Calculated properties

Ba2Fe2N3 in Cmce | r2SCAN (remark: has imaginary modes; without LO-TO splitting) | highest Γ-point phonon frequency: 743 cm⁻¹
Cu2HgSiTe2Se2 in C2 | r2SCAN+rVV10 (remark: without LO-TO splitting) | highest Γ-point phonon frequency: 390 cm⁻¹
SiTeSe in C2/m | r2SCAN+rVV10 (remark: has imaginary modes; without LO-TO splitting) | highest Γ-point phonon frequency: 517 cm⁻¹
MgVSi2O6 in C2/c | r2SCAN+U (remark: without LO-TO splitting) | highest Γ-point phonon frequency: 1061 cm⁻¹